First-principles data

| crystal | symmetry | case | expt. | functional | remark | electron effective mass [m0] |
|---|---|---|---|---|---|---|
| CaB2Se4 | Cccm, No. 66 | fixed CaB2S4 cell | - | PBEsol | - | 0.39 |
| Li3CuI4 | Amm2, No. 38 | - | - | PBEsol | - | 0.26 |
| Cd2Zn2Se3Te | C2 | - | - | vdW-DF-C09 | - | 0.07 |
| PbSnO3 | R-3, No. 148 | pressure: 10 GPa | - | r2SCAN | - | 0.53 |
| C5H4O3 | P2_1/c, No. 14 | pressure: 2 GPa | - | HSE06+D3 | doubtful | 2.45 |
| Cs2Hg2Br2I3Cl | Pm, No. 6 | under uniaxial strain of +0.8% in the [001] direction | - | LDA | - | 0.39 |
| Rb2LiAsF6 | Fm-3m | - | - | AM05 | doubtful | 1.45 |
| N-Nb2O5 | C2/m, No. 12 | +3% biaxial (100) strain at constant perpendicular cell length | unstrained Nb2O5 (phase not stated): electron mass = 3 m_e (density-of-states) | HISS | - | 0.74 |
| chrysene (C18H12) | - | pressure: 0.5 GPa | - | HISS | - | 1.09 |
| CAuClSe | Cmcm, No. 63 | -1.5% biaxial (010) strain at constant perpendicular cell length | - | r²SCAN+D3(BJ) | doubtful | 0.94 |
| skippenite (Bi2Se2Te) | R-3m, No. 166 | under uniaxial strain of +3.6% in the [0001] direction | - | r²SCAN+D3(BJ) | - | 0.16 |
| Na2BiSbO4 | C2, No. 5 | - | - | HSE06 | - | 0.38 |
| InAl2As2Sb | Cm, No. 8 | - | - | HSE06 | - | 0.10 |
| C8H10N2 | P2_1/c, No. 14 | - | - | r2SCAN | - | 1.55 |
| CoI3 | C2/m, No. 12 | - | - | r²SCAN+rVV10 | doubtful | 1.24 |
| CdI2 | - | sheet | - | LDA | - | 0.43 |
| Kr | P63/mmc | at 1.5 GPa | Kr (solid, Fm-3m) at ambient pressure: electron mass = 0.5 m_e (from Wannier series of methyl iodide impurity, impurity absorption spectra) | rVV10 | - | 0.38 |
| C3I3As3 | R-3c, No. 167 | pressure: 3 GPa | - | SOGGA | - | 0.54 |
| C5H8Te3 | C2/c, No. 15 | pressure: 2 GPa | - | HSE06+D3 | - | 0.72 |
| AgC2N3 | Pnma, No. 62 | (001) biaxial strain, ε = +1.5% | - | PBEsol | doubtful | 0.67 |
| Cs2NiBrCl5 | I4mm | +2.4% biaxial strain in the (001) plane | - | PBEsol | doubtful | 0.97 |
| calcite-type NiCO3 | - | under uniaxial strain of +1% in the [1-100] direction | - | PBEsol | not the ground state; doubtful | 2.50 |
| NiAs-type MgTe | - | under uniaxial strain of -0.5% in the [1-100] direction | - | r2SCAN | - | 0.29 |
| GeSn2Zn3O6 | P4mm, No. 99 | pressure: 3 GPa | - | r²SCAN+rVV10 | - | 1.39 |
| Sr2Ca2AsBiO | I4mm, No. 107 | - | - | PBEsol+D3(BJ) | - | 0.17 |
| In2Se5 | Cc, No. 9 | under uniaxial strain of -3% in the [100] direction | - | HLE16 | - | 0.70 |
| TaNbO5 | Pm, No. 6 | (001) biaxial strain, ε = +0.8% | - | PBEsol | doubtful | 0.44 |
| Ga2AlP3 | Cm | at 2 GPa | - | PBEsol | doubtful | 0.28 |
| RbMgAgTe2 | I-4m2, No. 119 | - | - | PBEsol | - | 0.16 |
| BaCu2TiS4 | I222, No. 23 | pressure: 4.5 GPa | - | SCAN | - | 0.62 |
| LuTaO4 | Cmc21 | - | - | PBEsol | - | 1.70 |
| AuYO2 | R-3m, No. 166 | - | - | LDA | doubtful | 0.37 |